CdNbCu₄ (space group F4̄3m, No. 216) / PBEsol+SOC / theoretical band gap: 0.00 eV
Hf₄ZnC₂S (space group P6̄m2, No. 187) / MS-PBEl / mean density of states in a window of roughly ±0.2 eV centred on E_F: 0.480 states/eV per atom
CuInSb (space group P3m1, No. 156) / WC (remark: doubtful: it includes the strain energy of another functional's geometry) / formation energy per atom: 0.10 eV per atom
Hf₅Ga₂C₃ (space group R3̄m, No. 166) / optB88-vdW / mean density of states in a window of roughly ±0.2 eV centred on E_F: 0.245 states/eV per atom